{"compound": "Ru(0001) at full monolayer H* coverage on fcc sites", "system": "RuO4 adsorbed, 1.01 nm² surface unit cell", "method": "r²SCAN+rVV10", "remark": "a lower, reacted state exists; includes a rearrangement of the surface", "adsorption-induced change in cell dipole moment, positive with the positive end outward [e Å]": -0.34, "Φ(with adsorbate) − Φ(without adsorbate) [eV]": 0.60, "zero-point energy correction to the adsorption energy [eV]": 0.01}
{"compound": "uncovered cubic TaN(100) in a distorted form", "system": "MoOF4 adsorbed, 1.54 nm² surface unit cell", "method": "optB88-vdW//r²SCAN+rVV10", "remark": "not checked against measurements; a structure isn't fully relaxed; its electronic state is in doubt; the ideal slab's distortion is peculiar to this cell", "adsorption energy for molecular (undissociated) adsorption, negative if favorable [eV]": -5.80}